First-principles data

With DD-RSH-CAM, we obtain for interstitial Ru in γ-InSe (space group R3m) (remark: a lower state may be missing; less sure for a partly filled d or f shell; this method missed its lab check) an ε(0/+1) − Ev of 0.44 eV, an Ec − ε(0/+1) of 1.00 eV, an ε(-1/0) − Ev of 1.24 eV and an Ec − ε(-1/0) of 0.21 eV.
Calculations on P on C's site in 3C-SiC (space group F-43m) with DD-RSH-CAM + a hydrogenic model with r2SCAN's band mass (remark: this method missed its lab check) yield an ε(0/+1) − Ev of 2.40 eV and an Ec − ε(0/+1) of 0.04 eV. Experiment gives SiC (4H, P63mc) a defect level below the conduction band of 53 meV (for P, 300 K, donor, hexagonal site) and a defect level below the conduction band of 0.06 eV (for P, donor, hexagonal site).
Calculations on substrate-free 1L 2H-WS₂ with one Cr adatom with dielectric-dependent range-separated hybrid r2SCAN (remark: such values missed their lab check) yield an ε(0/+1) − Ev of 1.73 eV, an Ec − ε(0/+1) of 1.19 eV and a CTL (+1/0) w.r.t. vacuum of -4.70 eV.
With HSE06 + a hydrogenic model with r2SCAN's band mass, we obtain for interstitial aluminum (Alᵢ) in diamond cubic silicon (remark: a lower state may be missing; this method missed its lab check) an ε(0/+1) − Ev of 1.11 eV and an Ec − ε(0/+1) of 0.03 eV. As measured, Si (Fd-3m) has a defect level above the valence band of 0.17 eV (for Al, donor, interstitial, after irradiation).
Calculations on magnesium-site lithium complexed with an oxygen vacancy (LiMg–VO) in periclase (magnesium oxide) (global-minimum configuration found for each charge state) with HSE06 (remark: not checked against measurements) yield an ε(0/+1) − Ev of 3.24 eV, a ∂(ε(+1/0) − E_VBM)/∂P of -11 meV/GPa and a pressure coefficient of the energy separation from the (+1/0) level up to the CBM of 76 meV/GPa.
Calculations on interstitial W in monoclinic HfO2 (space group P21/c) with DD-RSH-CAM (remark: a lower state may be missing; spin-orbit coupling matters here, and is left out; less sure for a partly filled d or f shell; an unsure finite-size correction; this method missed its lab check) yield an ε(+5/+6) − Ev of 1.52 eV and an Ec − ε(+5/+6) of 5.26 eV.
With DD-PBE0 on r2SCAN geometries, we obtain for interstitially incorporated Mo in amorphous Si₂N₂O (mean of per-cell minimum-energy sites) (remark: not checked against measurements; a learned potential made the glass; the guest binds to a flaw of the glass in some cells) an ε(+2/+3) − Ev of 0.80 eV, an ε(+1/+2) − Ev of 2.06 eV and an ε(0/+1) − Ev of 2.66 eV.
Calculations on phosphorus-site boron (BP) in cubic ordered InAs₀.₂₅P₀.₇₅ (space group P-43m) (alloy with an ordered atomic arrangement) with r2SCAN+rVV10 with HSE06 band edges yield an ε(-2/-1) − Ev of 0.59 eV and an Ec − ε(-2/-1) of 0.56 eV.
With r2SCAN with HSE06 band edges + a polaron self-interaction correction, we obtain for C on Zr's site in HfZrO4 (space group Cmmm) (remark: the host's gap may be too narrow; the carriers probably lie mostly on the host's atoms) an ε(0/+1) − Ev of 0.93 eV and an Ec − ε(0/+1) of 4.37 eV.
Calculations on indium-site tungsten (WIn) in hexagonal indium nitride with r2SCAN with HSE06 band edges + a hydrogenic model with r2SCAN's band mass (remark: an unsure finite-size correction; spin-orbit coupling matters here, and is left out; less sure for a partly filled d or f shell; this method missed its lab check) yield an ε(+2/+3) − Ev of 0.63 eV, an Ec − ε(+2/+3) of 0.05 eV, an ε(+1/+2) − Ev of 0.66 eV, an Ec − ε(+1/+2) of 0.02 eV, an ε(0/+1) − Ev of 0.67 eV and an Ec − ε(0/+1) of 0.01 eV.
Calculations on aluminum-site ruthenium (RuAl) in monoclinic ordered In₀.₁₂₅Al₀.₈₇₅N (space group Cm) (ordered alloy, Wyckoff position 4b, coordinated by 4 N at an average distance of 1.90 Å) with r2SCAN with HSE06 band edges (remark: less sure for a partly filled d or f shell; a charge may not be stable; the host's gap may be too narrow) yield an ε(-2/-1) − Ev of 4.27 eV and an Ec − ε(-2/-1) of 0.26 eV.
Calculations on O on N's site next to a vacancy of Ga in wurtzite GaN (space group P63mc) (in its lowest form at each charge) with HSE06 (remark: the spin is unsure; not checked against measurements) yield an ε(-1/0) − Ev of 1.45 eV, a ∂(ε(0/-1) − E_VBM)/∂P of -3 meV/GPa and a pressure coefficient of the energy separation from the (0/-1) level up to the CBM of 41 meV/GPa.